{"formula": "gas-phase oxidative addition of HCl to Ir(CH2CHCH2)(CO)2 to form IrH(CH2CHCH2)Cl(CO)2", "xc": "transition-state theory with Eckart tunneling on ωB97M-V//ωB97X-D3(BJ)", "remark": "this method missed its lab check on rates; may be far slower at low pressure", "log10 of the rate constant in cm³ molecule⁻¹ s⁻¹ (100 °C, high-pressure limit)": -19.0, "log10 of the rate constant in cm³ molecule⁻¹ s⁻¹ (200 °C, high-pressure limit)": -17.8, "log10 of the rate constant in cm³ molecule⁻¹ s⁻¹ (300 °C, high-pressure limit)": -17.0, "log10 of the rate constant in cm³ molecule⁻¹ s⁻¹ (400 °C, high-pressure limit)": -16.4}
{"formula": "Sn replacing one P atom in isolated phosphorene", "xc": "r2SCAN+rVV10", "remark": "the carrier is lower when delocalised; the same atoms are lower as another defect; such values missed their lab check", "transition level above valence band (+1/0) [eV]": -0.88, "transition level below conduction band (+1/0) [eV]": 1.92, "transition level relative to the vacuum level (+1/0) [eV]": -6.08}
{"formula": "fluorinated m-HfO2(-111), F areal density 18.3 × 10¹⁴ cm⁻²", "case": "ligand transfer F* + SiCl4 → Cl* + SiFCl3, which hands Cl to a top Hf atom (originally bonded to 5 F and 3 O; already with 2 Cl in place of as many F; already 2.8 Å from its original site), cell area 1.31 nm²", "xc": "transition-state theory on ωB97M-V//r2SCAN+rVV10", "remark": "r2SCAN+rVV10 missed its lab check on barriers; a higher saddle may lie on the way; the barrier may be largely the molecule's release from another site; the starting surface has a lower form; the surface is metastable, as it has a lower form", "log10 of the rate of crossing the barrier in s⁻¹ (from the gas at 1 Torr, per free site, 150 °C)": -5.6, "log10 of the rate of crossing the barrier in s⁻¹ (from the gas at 1 Torr, per free site, 250 °C)": -4.4, "log10 of the rate of crossing the barrier in s⁻¹ (from the gas at 1 Torr, per free site, 350 °C)": -3.6, "log10 of the rate constant of crossing the barrier in s⁻¹ (from the adsorbed state, 150 °C)": -2.2, "log10 of the rate constant of crossing the barrier in s⁻¹ (from the adsorbed state, 250 °C)": 0.5, "log10 of the rate constant of crossing the barrier in s⁻¹ (from the adsorbed state, 350 °C)": 2.3}
{"formula": "F in place of one Ti atom in the top plane of the Si/Ti-terminated C54-TiSi2(131) surface", "case": "indexed with a < b < c, F off-site after relaxation", "xc": "rev-vdW-DF2", "remark": "this method missed its lab check on pure metals; metastable, as the impurity lies lower away from the site", "substitution energy (F taken from gaseous HF minus ½ H2, Ti returned to solid Ti) [eV]": 0.56}
{"formula": "Ru vacancy in a stack of amorphous HfO2 between Ru(0001) electrodes", "case": "electrode site coordinated to 12 Ru, 4.2 Å in from interface 1, density per area 10.5×10¹³ cm⁻²", "xc": "LAK", "remark": "one site in one model; far spins add noise; not checked against measurements", "formation energy at the electrode's Fermi level (against hcp Ru) [eV]": 2.18}
{"formula": "a-TiO2 (4.1 OH/nm²)", "case": "(2,4-dimethylpentadienyl)(ethylcyclopentadienyl)ruthenium adsorbed, supercell area of 1.46 nm²", "xc": "optB88-vdW//r2SCAN+rVV10", "remark": "not checked against measurements; one patch of a glass that a learned potential made", "molecular adsorption energy (negative if bound) [eV]": -1.67}
{"formula": "amorphous-phase In2O3", "case": "O atom (bonded to 4 In; 2.93 Å from the defect) at an O vacancy holding one H (charge -1; as H on metal; the missing O was bonded to 3 In; nearest metals In at 1.8 Å, In at 1.9 Å, In at 2.2 Å, In at 3.5 Å and In at 3.5 Å)", "xc": "LAK on r2SCAN geometries", "remark": "such values missed their lab check; a learned potential made the glass; it may ionize in a larger cell; metals trap two of the electrons, and in HSE06 such forms are almost never as stable as charge +1", "quadrupole coupling C_Q of ¹⁷O [MHz]": -1.05}
{"formula": "Rh", "sg": "Fm-3m", "case": "Cl substitutional", "xc": "r2SCAN meta-GGA", "remark": "not checked against measurements", "formation energy relative to that of Cl's most stable site [eV]": 0.00}
{"formula": "amorphous InGaO_x (In/Ga = 2/1)", "case": "O vacancy (charge +1)", "xc": "HSE06 on r2SCAN geometries", "remark": "not checked against measurements; a learned potential made the glass; such forms are almost never the stable ones; most sites may ionize in a larger cell; some sites aren't minima in HSE06", "standard deviation of the whole ESR pattern from In, Ga and H hyperfine splittings (mean over 15 sites) [mT]": 215.0, "standard deviation of the whole ESR pattern from In, Ga and H hyperfine splittings (lowest of 15 sites) [mT]": 65.9, "standard deviation of the whole ESR pattern from In, Ga and H hyperfine splittings (highest of 15 sites) [mT]": 453.1, "scatter (1σ) of the standard deviation of the whole ESR pattern from In, Ga and H hyperfine splittings (over 15 sites) [mT]": 116.7}
{"formula": "amorphous GaZnO_x (Ga/Zn = 1/2)", "case": "Zn atom (neighbours O at 1.90, 1.97, 2.01 and 2.07 Å; nearest metal Ga at 2.74 Å; 2.32 Å from the defect) at interstitial H (charge 0; as H on metal; nearest metals Zn at 1.8 Å, Zn at 2.3 Å, Zn at 2.4 Å, Ga at 2.7 Å and Ga at 2.8 Å)", "xc": "HSE06 on r2SCAN geometries", "remark": "a learned potential made the glass; the structure isn't a minimum in HSE06; this form is never the stable one in HSE06", "net s spin on the atom (in its PAW sphere) [electrons]": -0.003, "net p spin on the atom (in its PAW sphere) [electrons]": -0.002, "net d spin on the atom (in its PAW sphere) [electrons]": 0.006}
{"formula": "Cu", "sg": "Fm-3m", "case": "Ge_Cu at the (111) CTB", "xc": "r2SCAN meta-GGA", "Bader charge of Ge (on the site nearest the fault plane) [e]": -0.05, "distance from Ge to its nearest atom (on the site nearest the fault plane) [Å]": 2.548, "Bader charge of Ge (far from the fault) [e]": -0.04, "distance from Ge to its nearest atom (far from the fault) [Å]": 2.548, "relaxation volume (far from the fault) [Å³]": 3.6}
{"formula": "W native oxide, modeled as a-WO3 with 4.1 OH/nm²", "case": "MoO2Cl2 adsorbed on a full inhibitor layer of butanethiol (bound by BuSH + OH* → C4H9S* + H2O; 4.1 per nm²), less one molecule per cell,, supercell area of 1.46 nm²", "xc": "transition-state theory on rev-vdW-DF2//r2SCAN+rVV10", "remark": "not checked against measurements; one patch of a glass that a learned potential made; with estimated vibrations", "Arrhenius activation energy of molecular desorption (400 °C) [eV]": 0.69, "log10 of the rate constant of molecular desorption in s⁻¹ (250 °C)": 11.3, "log10 of the rate constant of molecular desorption in s⁻¹ (400 °C)": 12.8}
{"formula": "clean W(110) surface", "case": "reaction HfCl4 → HfCl3* + Cl* at a full inhibitor layer of C6H6 (bound by C6H6 → C6H5* + ½ H2; 2.7 per nm²), supercell area of 1.48 nm²", "xc": "rev-vdW-DF2//r2SCAN+rVV10", "remark": "not checked against measurements; from a constrained structure, not a true saddle; the top may be a constrained point on the way into the layer", "transition-state energy (relative to the separated reactants) [eV]": -0.33, "shift of the transition-state energy by the inhibitor (inhibited less uninhibited surface, each at its best site) [eV]": 2.29}
{"formula": "α-cristobalite SiO2(101) with 4.9 single silanols per nm²", "case": "reaction O-H* + Si(nPr)Cl3 → O-Si(nPr)Cl2* + HCl (first ligand exchange), 1.63 nm² cell", "xc": "transition-state theory on r2SCAN+rVV10", "remark": "this method missed its lab check on barriers; a higher saddle may lie on the way", "log10 of the rate constant of crossing the barrier in s⁻¹ (from the adsorbed state, 300 °C)": 4.1, "log10 of the rate constant of crossing the barrier in s⁻¹ (from the adsorbed state, 400 °C)": 5.1}
{"formula": "interstitial H in amorphous InGaZnO4 of low density (5.53 g/cm³)", "case": "168-atom sample no. 4", "xc": "r2SCAN + transition-state theory", "remark": "a learned potential made the glass; not checked against measurements", "ratio of the proton's diffusivity to the deuteron's (at 100 °C)": 2.0, "ratio of the proton's diffusivity to the deuteron's (at 200 °C)": 1.7, "ratio of the proton's diffusivity to the deuteron's (at 300 °C)": 1.5, "ratio of the proton's diffusivity to the deuteron's (at 400 °C)": 1.4}
{"formula": "the gas-phase addition MoO2Br2 + HCHO → Mo(HCOO)(OH)Br2", "xc": "PBE0-D3(BJ)//ωB97X-D3(BJ)", "remark": "not checked against measurements", "transition-state enthalpy at 298 K (relative to the separated reactants, singlet path, step 1 of 2) [kJ/mol]": 64.4}
{"formula": "SiO2/Si(001) under 1.5% biaxial compressive strain", "case": "Si atom (bonded to 1 O at 1.65 Å and 3 Si at 2.35 to 2.54 Å; 1.4 Å from the defect's centre; 0.9 Å into the Si from the interface) at an O vacancy (charge 0; 0.4 Å into the Si from the interface) in a stack", "xc": "HSE06 ΔSCF", "remark": "atoms' shifts narrowly missed their lab check; one small model of the interface; the frozen core made Si's shifts 12% too large in test molecules", "core-level Si 2p binding-energy shift (relative to the same atom without the defect) [eV]": -0.55}
{"formula": "Mo(C2H5)F3 adsorbed on the Mo(110) surface", "xc": "r2SCAN+rVV10//rev-vdW-DF2", "remark": "the same calculation in rev-vdW-DF2 missed its lab check", "formation energy (against Mo(s), CH4(g), HF(g) and H2(g)) [eV]": -2.45}
{"formula": "splitting of the Si–Br bond in SiH(SiH3)2–Br (a cluster mimicking Si after halogen-based etching) by molecular water under aqueous conditions", "case": "neat H₂O, associative path, 3 added explicit H₂O", "xc": "r2SCAN-D4/SMD//B3LYP-D4", "remark": "this method missed its lab check; the change with temperature is unreliable; rough, as its top isn't a saddle", "log10 of the Eyring rate per bond in s⁻¹ (80 °C, in pure water)": 8.3, "log10 of the Eyring rate per bond in s⁻¹ (160 °C, in pure water)": 7.9}
{"formula": "gaseous OsO2", "case": "name: osmium dioxide", "xc": "ωB97M-V//ωB97X-D3(BJ)", "remark": "not checked against measurements; spin-contaminated", "adiabatic ionization energy [eV]": 9.99}
{"formula": "zircon (ZrSiO4)", "case": "Si-site Al", "xc": "r2SCAN meta-GGA", "distance from the Al atom to its nearest neighbour, O (charge 0) [Å]": 1.71, "displacement of the Al atom from the lattice site (charge 0) [Å]": 0.14}
{"formula": "gas-phase dissociation SnCl2(OEt)⁺ → SnCl(OEt)⁺ + Cl", "xc": "ωB97M-V//ωB97X-D3(BJ)", "remark": "not checked against measurements; the ion is at best metastable", "dissociation energy at 0 K [eV]": 2.77}
{"formula": "gaseous MoCl4(NCMe)2", "case": "NCMe: acetonitrile", "xc": "ωB97M-V//PBE0-D3(BJ)", "ground-state spin multiplicity": 3}
{"formula": "clean c-TaN(100) with a distorted structure", "case": "surface N atom (bonded to 4 Ta, and to Si of the adsorbate; 0.3 Å above the adsorbate-free surface's top heavy atom) beside reacted SiHMe3 (split into C3H9Si (on N) and H (on Ta)), 0.65 nm⁻² coverage", "xc": "r2SCAN ΔSCF on r2SCAN+rVV10 geometries", "remark": "its lab check passed, but had no case like this; the thin slab distorts; the surface is metastable, as it has a lower form; the slab is probably too thin, so it may be 0.4 eV off; other products may be lower", "core-level N 1s binding energy (from the Fermi level, calibrated to one measured line) [eV]": 398.10, "core-level N 1s binding-energy shift (relative to the substrate's own line) [eV]": -0.32, "initial-state part of the N 1s shift (relative to the substrate's own line) [eV]": -0.66, "final-state (screening) part of the N 1s shift (relative to the substrate's own line) [eV]": 0.34}
{"formula": "pseudomorphic Re/Al(111)", "case": "1-monolayer film", "xc": "r2SCAN+rVV10", "work function [eV]": 5.54, "shortest distance from the first layer to substrate Al [Å]": 2.63, "magnitude of the top layer's Hirshfeld spin moment per atom [μB]": 0.00, "top layer's d-band centre relative to the Fermi level [eV]": -0.68}
{"formula": "calcium-doped tetragonal HfO2 (space group P42/nmc) with Ca on 3.12% of its cation sites and compensating vacancies on 1.56% of its O sites", "case": "εxx = εyy = -1% referred to the polar phase's (001) plane, this phase's own lowest-energy orientation, one SQS realization, Hf31CaO63", "xc": "DFT-LDA", "remark": "not checked against measurements", "shortest edge of the pseudocubic cell [Å]": 4.931, "middle edge of the pseudocubic cell [Å]": 5.030, "longest edge of the pseudocubic cell [Å]": 5.133}
{"formula": "SiHF2 + H⁺ + 2e⁻ channel in the electron ionization of gas-phase SiH2F2", "xc": "PBE0-D3(BJ)//ωB97X-D3(BJ)", "remark": "not checked against measurements", "thermochemical threshold energy at 0 K [eV]": 17.50}
{"formula": "clean Ru(0001) surface", "case": "H2 adsorbed on a full inhibitor layer of aniline (bound by aniline → C6H6N* + ½ H2; 1.9 per nm²), 1.57 nm² supercell, gas pressure 10 Pa", "xc": "transition-state theory on r2SCAN+rVV10", "remark": "this method missed its lab check on layers' densities and losses", "log10 of the equilibrium fractional coverage by the intact molecule, ignoring reactions (250 °C)": -5.2}
{"formula": "HfO2:Er (Pca2₁, 18.8% cation-site substitution, 4.69% of O sites vacant for charge balance)", "case": "cell and ions relaxed to zero stress, single Hf26Er6O61 SQS cell, single-domain state, 1 along the long axis, 3 along P measured from the fluorite phase", "xc": "r2SCAN+rVV10", "remark": "the polar phase is strongly distorted", "clamped-ion elastic constant C33 [GPa]": 444}
{"formula": "first intermediate in the aqueous cleavage of the Si-Si bond of Si(SiH3)F2-SiH3 (a cluster model of silicon) by HF with acetic acid", "case": "3 further explicit waters, etchant at 1 mol/L, its parts already together, associative path; at this point: adduct", "xc": "ωB97M-V/SMD//B3LYP-D4", "Si-Si Wiberg bond order (bond to the leaving group)": 0.92, "intrinsic atomic orbital charge on the central Si [e]": 1.20, "intrinsic atomic orbital charge on the leaving Si [e]": 0.32}
{"formula": "clean W(110) vs. a-Si3N4, σ(NH2) = 4.3 nm⁻², σ(NH) = 4.3 nm⁻²", "case": "initial uptake of HfCl4 after the inhibitor 3-hexyne (100 Pa; a layer with a one-molecule gap in each cell wherever it stays), precursor pressure of 10 Pa", "xc": "transition-state theory on rev-vdW-DF2//r2SCAN+rVV10 (no better than guessing on published processes)", "remark": "this method missed its lab check on sticking probabilities; first steps on ideal surfaces, not a film's selectivity; one patch of a glass that a learned potential made; the slab has a lower form; this approach missed its lab check on selectivity; uptake on Si3N4 may be too high; uptake on W(110) is rough", "log10 of the uptake rate on W(110) over that on Si3N4 (150 °C)": -2.4, "log10 of the uptake rate on W(110) over that on Si3N4 (250 °C)": -2.9}
{"formula": "amorphous In-Ga-Zn-O (In:Ga:Zn = 4:2:3)", "case": "O atom (bonded to 2 In, 1 Ga and 1 Zn; 3.19 Å from the defect) at an O vacancy (charge 0; the missing O was bonded to 2 In, 1 Ga and 1 Zn; nearest metals In at 1.7 Å, Zn at 1.9 Å, In at 2.5 Å, Ga at 2.6 Å and Zn at 3.5 Å)", "xc": "LAK on r2SCAN geometries", "remark": "such values missed their lab check; a learned potential made the glass; it may ionize in a larger cell; the sign means little, as η is near 1", "quadrupole coupling C_Q of ¹⁷O [MHz]": -1.81}